First-principles data

According to r²SCAN, Na12V4O15(O2) [Pm] has a total magnetic moment per atom of 0.00 μB/atom.